Simulation summary

Compound  Symmetry  Functional  Remark  Formation energy referenced to the Pm3̄m phases of BaTiO₃ and BaNbO₃ [meV/atom]
Ba3 Nb1 O9 Ti2  P3̄m1  RPBE  doubtful: it includes the strain energy of another functional's geometry  -19.45